Calculated properties

wurtzite GaN:Si with 12.5% cation-site substitution and 4.17% of cation sites vacant for charge compensation, σ = 0, single SQS configuration, Ga40Si6N48 / r²SCAN+rVV10 (remark: not checked against measurements) / cell length a 3.148 Å / lattice constant c 5.120 Å
anatase-phase TiO2 in which 2 La and 1 W replace Ti atoms in a cell of 8 formula units, lowest-energy configuration found, zero stress, space group P1, axes of the ideal anatase cell with a ≤ b / DFT (PBEsol) (remark: not checked against measurements; the anatase cell is probably only metastable; the anatase cell is partly reconstructed) / a-axis length 3.793 Å / unit cell parameter b 3.923 Å / lattice parameter c 10.817 Å / volume per f.u. 39.50 Å3 / largest departure of a unit-cell angle from 90° 10.2 deg
orthorhombic YPdAl, c > a > b / r2SCAN meta-GGA / cell length a 6.934 Å / unit-cell parameter b 4.444 Å / lattice parameter c 7.716 Å
anatase TiO2 supercell of 8 formula units with 1 Sc substituting for Ti and 1 Cl for O, lowest-energy configuration found, zero stress, space group P1, axes of the ideal anatase cell with a ≤ b / r²SCAN+rVV10 (remark: not checked against measurements; functionals give different space groups) / a-axis length 3.807 Å / unit cell parameter b 3.894 Å / lattice parameter c 9.662 Å / volume per f.u. 35.81 Å3 / largest departure of a unit-cell angle from 90° 0.9 deg
wurtzite GaN carrying Be on the cation sublattice at 2.08% site occupancy and O on the anion sublattice at 2.08% site occupancy, σ = 0, single SQS configuration, Ga47BeN47O / DFT (PBEsol) (remark: not checked against measurements) / cell length a 3.177 Å / lattice constant c 5.173 Å
180° domain wall on the (21-30) plane in wurtzite Al0.833Ga0.167N, IDB* structure, kink-kink separation 2.5 cells, kink-mediated wall motion using the existing kinks, one random occupation of 216 sites / r²SCAN+rVV10 / unit-cell edge a of a single domain 3.115 Å / lattice parameter c of a single domain 5.012 Å
h-BN-like AlN with 33.3% Gd substitution on the cation sublattice, layers constrained to be planar, film constrained in plane to the (0001) net of the wurtzite phase, equibiaxial strain -1%, alloy modeled by one Al32Gd16N48 SQS / r²SCAN+rVV10 (remark: not checked against measurements) / cell length a 3.316 Å / lattice constant c 5.237 Å
Ru2Al3 [I4/mmm, #139] / r2SCAN meta-GGA / cell length a 3.077 Å / lattice parameter c 14.286 Å
polar orthorhombic (Pca2_1) HfO2, Si on 6.25% of cation sites, uncompensated O vacancies on 3.12% of O sites, σ = 0, single SQS configuration, Hf30Si2O62 / HSE06 hybrid DFT (remark: not checked against measurements) / cell length a 5.252 Å / b-axis lattice parameter 4.994 Å / lattice constant c 5.004 Å
gadolinium-doped zinc blende AlN, 41.7 at.% on the cation sublattice, σ = 0, single SQS configuration, Al28Gd20N48 / r2SCAN meta-GGA (remark: not checked against measurements) / cell length a 4.751 Å
HfO2 (polar orthorhombic Pca2₁) doped with Al on 12.5% of the cation sublattice and charge-balanced by vacancies on 3.12% of O sites, (001) growth plane, +2% biaxial strain, disorder represented by a single quasi-random Hf28Al4O62 supercell / DFT-LDA (remark: not checked against measurements; a more distorted form of the stress-free polar phase is lower) / cell length a 5.286 Å / b-axis lattice parameter 5.035 Å / lattice constant c 4.921 Å
AlN with dual cation substitution by Mg (4.17%) and Zr (4.17%) in the layered-hexagonal (h-BN-type) phase, layers held planar, σ = 0, single SQS configuration, Al44Mg2Zr2N48 / DFT-LDA (remark: not checked against measurements) / cell length a 3.307 Å / lattice constant c 4.141 Å
GaP [F-43m] / DFT (PBEsol) / cell length a 5.441 Å [experiment: a = 5.449 Å (cubic, 300 K)]
rutile TiO2 with 2 Al for Ti and 1 O vacancy in 16 formula units, lowest arrangement found, (101) film at +2% biaxial strain, space group P1, the ideal rutile cell's axes / r²SCAN+rVV10 (remark: not checked against measurements; the rutile cell can't hold a distortion that may lower it; for one orientation of the dopants) / a-axis length 4.619 Å / unit cell parameter b 4.660 Å / lattice parameter c 2.929 Å / volume per f.u. 31.50 Å3 / largest departure of a unit-cell angle from 90° 1.7 deg
rutile TiO2 with 2 Ti replaced by Zn and 4 by Ta in a supercell of 12 formula units, lowest arrangement found, stress-free, space group Cmm2, the ideal rutile cell's axes a ≤ b / DFT (PBEsol) (remark: not checked against measurements) / a-axis length 4.660 Å / unit cell parameter b 4.660 Å / lattice parameter c 3.018 Å / volume per f.u. 32.77 Å3 / largest departure of a unit-cell angle from 90° 0.3 deg
beta-Ta2H [C222, #21], axes labelled in order of increasing length, a to c / DFT (PBEsol) / cell length a 3.377 Å / unit-cell parameter b 4.733 Å / lattice parameter c 4.755 Å [experiment: a = 3.359, c = 3.398 Å (β, pseudo-cubic cell, gamma 90.5 deg, on the paper's own axes)]
RP-type layered perovskite Ba2HfO4, I4/mmm film, (001) orientation, biaxial strain of -2%, a ≤ b along the ideal Ruddlesden-Popper axes / DFT-LDA (remark: not checked against measurements) / a-axis length 4.033 Å / unit cell parameter b 4.033 Å / lattice parameter c 13.405 Å / volume per f.u. 109.00 Å3 / average bond angle at the anions bridging octahedra 180.0 deg
half-Heusler MgCuBi [F-43m] / RPBE / cell length a 6.510 Å [experiment: a = 6.256 Å (cubic fluorite-like)]
BaZrO3 perovskite, (001) epitaxial film at a biaxial misfit strain of -3%, I4/mcm phase, pseudocubic axes chosen so that a ≤ b / DFT-LDA (remark: not checked against measurements) / a-axis length 4.021 Å / unit cell parameter b 4.021 Å / lattice parameter c 4.241 Å / volume per f.u. 68.59 Å3 / average bond angle at the anions bridging octahedra 166.6 deg
LaRh3Si2 [P6/mmm] / RPBE (remark: the lattice has imaginary phonons at 295 K in one or more functionals) / cell length a 5.6772 Å / lattice parameter c 3.6887 Å
Li/Sc co-substituted wurtzite ZnO with cation-site fractions of 16.7% Li and 16.7% Sc, σ = 0, single SQS configuration, Zn32Li8Sc8O48 / DFT (PBEsol) (remark: not checked against measurements) / cell length a 3.297 Å / lattice constant c 4.985 Å
polar orthorhombic (Pca21) ZrO2 with Ti on 6.25% of the cation sites, (111) growth plane, -2% biaxial strain, disorder represented by a single quasi-random Zr30Ti2O64 supercell / r²SCAN+rVV10 (remark: not checked against measurements) / cell length a 5.214 Å / b-axis lattice parameter 5.003 Å / lattice constant c 5.031 Å
oxygen-deficient ferroelectric o-phase ZrO2 (Pca2_1), uncompensated, O-site vacancy fraction 4.69%, variable-cell relaxation to zero stress, Zr32O61 supercell / DFT-LDA (remark: not checked against measurements) / cell length a 5.212 Å / b-axis lattice parameter 5.019 Å / lattice constant c 4.996 Å
Zn-substituted wurtzite Al0.67Sc0.33N, 12.5% on cation sites, with 4.17% of N sites vacant to compensate, σ = 0, single SQS configuration, Al26Sc16Zn6N46 / r2SCAN meta-GGA (remark: not checked against measurements) / cell length a 3.314 Å / lattice constant c 4.966 Å